{"compound": "TaNbGa2", "space_group": "#26", "method": "r²SCAN", "resistivity times mean free path along worst axis [×10⁻¹⁶ Ω m²]": 45.3}
{"compound": "Ba3Ir2Zn", "space_group": "#14", "method": "r²SCAN", "resistivity times mean free path along worst axis [×10⁻¹⁶ Ω m²]": 130}
{"compound": "Y2Ir2Cu", "space_group": "#71", "method": "r²SCAN", "resistivity times mean free path along worst axis [×10⁻¹⁶ Ω m²]": 17.3}
{"compound": "La2Pd9Ag", "space_group": "P4/mmm", "method": "r²SCAN", "resistivity times mean free path along worst axis [×10⁻¹⁶ Ω m²]": 22.5}
{"compound": "La4PdSe2S", "space_group": "#10", "method": "r2SCAN+rVV10", "resistivity times mean free path along worst axis [×10⁻¹⁶ Ω m²]": 35.5}
{"compound": "MgRh2Zn3", "space_group": "P21/m", "method": "r²SCAN", "resistivity times mean free path along worst axis [×10⁻¹⁶ Ω m²]": 22.0}
{"compound": "SrMgNi8Sn4", "space_group": "#97", "method": "r²SCAN", "resistivity times mean free path along worst axis [×10⁻¹⁶ Ω m²]": 22.7}
{"compound": "Hf4TiZn5", "space_group": "P4/mmm", "method": "r²SCAN", "resistivity times mean free path along worst axis [×10⁻¹⁶ Ω m²]": 40.9}
{"compound": "CeRu2Al10", "space_group": "#63", "method": "r²SCAN", "resistivity times mean free path along worst axis [×10⁻¹⁶ Ω m²]": 78.7}
{"compound": "La2Pt4Zn3Ge", "space_group": "#115", "method": "r²SCAN", "resistivity times mean free path along worst axis [×10⁻¹⁶ Ω m²]": 31.9}
{"compound": "Ce2NiB10", "space_group": "#55", "method": "r²SCAN", "resistivity times mean free path along worst axis [×10⁻¹⁶ Ω m²]": 27.9, "spin polarisation of current [%]": -39}
{"compound": "CaHfNbIr2", "space_group": "#119", "method": "r²SCAN", "resistivity times mean free path along worst axis [×10⁻¹⁶ Ω m²]": 20.4}
{"compound": "BaZn3Sb3", "space_group": "#176", "method": "r2SCAN+rVV10", "resistivity times mean free path along worst axis [×10⁻¹⁶ Ω m²]": 50.8}
{"compound": "Y2ScRh5Si2", "space_group": "P4/mbm", "method": "r²SCAN", "resistivity times mean free path along worst axis [×10⁻¹⁶ Ω m²]": 98.0}
{"compound": "Mg2Nb2Ir3", "space_group": "#166", "method": "r²SCAN", "resistivity times mean free path along worst axis [×10⁻¹⁶ Ω m²]": 24.3}
{"compound": "TaNbW", "space_group": "#12", "method": "r²SCAN", "resistivity times mean free path along worst axis [×10⁻¹⁶ Ω m²]": 11.0}